Formula  Space group  Method  Result
AcScMoO6  P312  DFT-r2SCAN  field gradient Vzz (Mo) -0.74 ×10²¹ V/m²; field gradient's asymmetry (Mo) 0.00; quadrupole coupling size (Mo) 0.392 MHz; highest NQR line (Mo) 0.118 MHz; field gradient Vzz (O) -1.59 ×10²¹ V/m²; field gradient's asymmetry (O) 0.93
Ca4OCl6  P6_3mc  DFT-r2SCAN  field gradient Vzz (O) 0.143 ×10²¹ V/m²; field gradient's asymmetry (O) 0.00; quadrupole coupling size (O) 0.088 MHz; highest NQR line (O) 0.026 MHz